[PBEsol on HSE06 geometries] β-silicon nitride, Ir_Si, charge 0, spin 1/2, about Cs symmetry, nucleus: Si with 4 N at 1.69 to 1.74 Å, 3.13 Å from the atom with the most spin, mean of 2 alike (remark: the isotropic part lacks core polarization): A_iso(²⁹Si) = -30.1 MHz, ²⁹Si dipolar hyperfine coupling T (A∥ = a_iso + 2T) = -1.77 MHz
[TASK] vacant In site near the interface of HfO₂ with In-terminated InAs(001), at a depth of 0.2 Å in InAs from interface 2 with HfO₂, bottom InAs(001) face with cation termination, site with bonds to 2 As and 3 O (remark: one site in one model; includes a wider rearrangement of the stack; the defect moves or rebonds away from this site; not converged with the cell's size; the same calculation in HSE06 missed its lab check): U_eff = E(q+1) + E(q−1) − 2E(q) at q = -2 = -0.03 eV